Calculated properties

## HfSnS4 [No. 164], -1.6% axial strain in the [11-20] direction
r²SCAN+D3(BJ) results
average strain perpendicular to the loading direction: 0.346 %

## Fe2P-type dinickel phosphide, -3.6% axial strain in the [0001] direction
PBE results
average strain perpendicular to the loading direction: 1.321 %

## GeSnBr2I2 [No. 160], -2.4% axial strain in the [1-100] direction
rev-vdW-DF2 results
average strain perpendicular to the loading direction: 0.725 %

## Mn2NiO3 [No. 164], -2.4% axial strain in the [0001] direction
PBEsol results
average strain perpendicular to the loading direction: 0.525 %

## Mg2Ti3O8 [No. 186], +1.5% axial strain in the [0001] direction
PBEsol results
average strain perpendicular to the loading direction: -0.268 %

## TaGeSi [No. 107], -1% axial strain in the [110] direction
PBE results
average strain perpendicular to the loading direction: 0.119 %

## wurtzite GaAs [P63mc], +2.4% uniaxial strain along [0001]
PBEsol results
average strain perpendicular to the loading direction: -0.361 %

## Re4As6S3 [No. 160], -1% axial strain in the [11-20] direction
PBEsol results
average strain perpendicular to the loading direction: 0.250 %

## GeSb2S4 [No. 160], +1% axial strain in the [0001] direction
r²SCAN+rVV10 results
average strain perpendicular to the loading direction: -0.148 %

## Ba3SrZr2Nb2O12 [No. 107], -0.5% axial strain in the [001] direction
PBEsol results
average strain perpendicular to the loading direction: 0.110 %

## Pt3Cu [No. 47], -2.4% axial strain in the [001] direction
PBE results
remark: doubtful
average strain perpendicular to the loading direction: 0.861 %

## CaCu5-type YCo5, -0.75% axial strain in the [0001] direction
PBEsol results
average strain perpendicular to the loading direction: 0.243 %